Simulation summary

MgY₃O in Pm-3m / DFT-HSE06 / density of states within about 0.2 eV of the Fermi level 0.405 states/eV per atom / shear modulus (Hill average) 52.42 GPa / Young's modulus (Hill average) 127.0 GPa / elastic constant C11 128.9 GPa / elastic constant C12 45.42 GPa / elastic constant C44 61.04 GPa
VPdNi in P-6m2 / HISS / density of states within about 0.2 eV of the Fermi level 0.528 states/eV per atom / mean Fermi velocity 5.711 10⁵ m/s
Ti2NAs in P63/mmc / DFT-HSE06 / density of states within about 0.2 eV of the Fermi level 0.277 states/eV per atom / shear modulus (Hill average) 126.6 GPa / Young's modulus (Hill average) 314.2 GPa / elastic constant C11 331.1 GPa / elastic constant C12 126.3 GPa / elastic constant C13 133.9 GPa
Ni₂CuSi in I4/mmm / rev-vdW-DF2 / density of states within about 0.2 eV of the Fermi level 0.543 states/eV per atom / mean Fermi velocity 5.041 10⁵ m/s
CaScZn₄ in F-43m, at the lattice parameters of CaYZn₄ / N12 / density of states within about 0.2 eV of the Fermi level 0.547 states/eV per atom
Lu₂HfN₃ in P-3m1, at the lattice parameters of Y₂HfN₃ / DFT-HSE06 / density of states within about 0.2 eV of the Fermi level 0.151 states/eV per atom
W3TiC2Si2 in P3m1 / DFT-PBEsol / density of states within about 0.2 eV of the Fermi level 0.456 states/eV per atom / shear modulus (Hill average) 109.6 GPa / Young's modulus (Hill average) 285.1 GPa / elastic constant C11 334.9 GPa / elastic constant C12 151.9 GPa / elastic constant C13 209.5 GPa
CaIr₂O₆ in P-31m / DFT-r2SCAN / density of states within about 0.2 eV of the Fermi level 0.522 states/eV per atom / spin polarisation near the Fermi level -82.44 % / largest spin moment on one atom 0.918 μB